Calculated properties

compound  case  functional  remark  shift in the top-electrode electron injection barrier, referenced to the stoichiometric interface [eV]
a shorted capacitor of tetragonal (P4mm) PbTiO3 (001) between SrO-ended SrRuO3(001) electrodes  17 cation planes thick, ending in TiO2, cubic perovskite SrRuO3 strained to fit the film, abrupt single-domain model, with Al in place of all the outermost cations at its top interface, polarized toward the top interface  RPBE on r²SCAN+rVV10 geometries  not checked against measurements; carriers spilled into the film in r2SCAN+rVV10, so barriers and fields reflect a pinned band edge, not the interface; sensitive to spin in the reference capacitor; carriers spilled into the film in r2SCAN+rVV10, so barriers and fields reflect a pinned band edge, not the interface in the reference capacitor  0.92